Simulation summary

Task: estimate the SCAN result for the (11-20) surface of Sc2Te3 (space group R-3) (10.6 Å film).
Answer: E_vac − E_CBM 4.9 eV

Task: estimate the HISS result for a freestanding sheet of NpO2F2 (space group #166) (3-layer-thick film).
Answer: E_vac − E_CBM 5.6 eV

Q: What does HSE12 give for rock-salt GaN(110) surface (space group #225) (7.5-Å-thick slab)?
A: The E_vac − E_CBM is 4.6 eV.
In the lab, GaN (P63mc) shows an electron affinity of 4.1 eV.

Q: What does DFT-r2SCAN give for BiSn2SbTe5(010) surface (space group #8) (9.3-Å-thick slab)?
A: The E_vac − E_CBM is 4.4 eV.

Task: estimate the GAM result for GaInF6(11-20) surface (space group #148) (5.2-Å-thick slab).
Answer: E_vac − E_CBM 5.7 eV

Task: estimate the DFT-r2SCAN result for zinc-blende AlAs(110) surface (space group #216) (10.0-Å-thick slab).
Answer: E_vac − E_CBM 4.5 eV
In experiments on AlAs (F-43m), the electron affinity is 3.5 eV (approximate value).

Q: What does DFT (LDA) give for the (10-10) surface of CsK2At3 (space group P-3m1) (9.0 Å film)?
A: The E_vac − E_CBM is 2.5 eV.

Task: estimate the DFT-r2SCAN result for SnCu2Tl2Se4(110) surface (space group #42) (4.0-Å-thick slab).
Answer: E_vac − E_CBM 4.2 eV

Q: What does DFT-r2SCAN give for a (010)-oriented film of PbLi2O3 (approximately 14 Å thick, with Cr on the outermost Pb sites)?
A: The E_vac − E_CBM is 4.9 eV.

Q: What does DFT-PBEsol give for Ga4InAs2Sb3(11-20) surface (space group #160) (6.4-Å-thick slab)?
A: The E_vac − E_CBM is 4.7 eV.

Task: estimate the sX-LDA result for In2BP3(100) surface (space group #119) (7.5-Å-thick slab).
Answer: E_vac − E_CBM 4.6 eV

Q: What does DFT (LDA) give for a (010)-oriented film of MgTe (approximately 14 Å thick, with Se on the outermost Te sites)?
A: The E_vac − E_CBM is 3.9 eV.